DFT results

| Crystal | Space group | Case | Method | Remark | Enthalpy of formation [eV per atom] |
|---|---|---|---|---|---|
| SnGe$_3$S$_4$ | No. 6 | - | rSCAN | doubtful: it includes the strain energy of another functional's geometry | -0.32 |
| Co$_9$NbTaTi | No. 99 | - | SevenNet-0 (machine-learned potential) | - | -0.24 |
| Ti$_3$Se$_4$Te$_2$ | No. 164 | - | DFT (r2SCAN) | doubtful: it includes the strain energy of another functional's geometry | -1.10 |
| Re$_2$S$_3$Se | No. 156 | - | PBE+D3(BJ) | - | -0.33 |
| Hg$_6$Se$_3$TeS$_2$ | No. 3 | - | DFT (r2SCAN) | - | -0.19 |
| MoZrSnSe$_6$ | No. 156 | - | rev-vdW-DF2 | - | -0.64 |
| PbSiSe$_2$Te | - | atomically thin sheet | DFT (LDA) | doubtful: it includes the strain energy of another functional's geometry | -0.08 |
| TaNaSO$_2$ | No. 123 | - | DFT-PBE | doubtful: it includes the strain energy of another functional's geometry | -2.04 |